Calculated properties

## Cs6 F12 V1 (R$\bar{3}$, rhombohedral)
DFT (r2SCAN) results
calculated band gap of the insulating spin channel: 1.59 eV